First-principles data

Compound  Case  Functional  Remark  Minimum log10 ratio of the uptake rate on W(110) to that on HfO2 at 150 °C  Minimum log10 ratio of the uptake rate on W(110) to that on HfO2 at 250 °C  Upper bound on log10 of the uptake-rate ratio, W(110) to HfO2, at 150 °C  Upper bound on log10 of the uptake-rate ratio, W(110) to HfO2, at 250 °C
clean (110) surface of tungsten in comparison with amorphous HfO2 bearing 6.7 OH per square nanometer  initial uptake of tetrakis(dimethylamido)hafnium after the inhibitor (dimethylamino)trimethylsilane (100 Pa; a full layer wherever it stays), gas-phase precursor at a pressure of 10 Pa  transition-state theory on rev-vdW-DF2//r2SCAN+rVV10 (no better than guessing on published processes)  this method missed its lab check on sticking probabilities; first steps on ideal surfaces, not a film's selectivity; one patch of a glass that a learned potential made; the limits are for a further step that takes 1 s or no time; this approach missed its lab check on selectivity; uptake on HfO2 is rough; uptake on W(110) may be too high  -7.2  -5.8  5.7  4.6